Simulation summary

CuMn3Cl8 [C2/m] by r²SCAN+U+rVV10 → antiferromagnetic transition temperature 35 K, T_MFA 63 K, Weiss constant θ -0.95 K
Nb4VMn5 [P4/mmm] by DFT-r2SCAN → density of electronic states at ε_F 0.58 per eV per atom
Cs4Nb3Si4O17 [C2/m] by r²SCAN shifted to the HSE06 gap → direct absorption onset at α = 10 μm⁻¹ 1.07 eV, η_max of an ideal 0.5 μm thick solar cell (direct transitions only) 17.9 %
Ti4SbAs2P [P-3m1] by DFT-r2SCAN → size of the As NMR quadrupolar coupling C_Q 9.42 MHz, highest NQR transition frequency for As 4.71 MHz, V_zz(P) 0.91 ×10²¹ V/m², P quadrupolar asymmetry parameter η_Q 0.00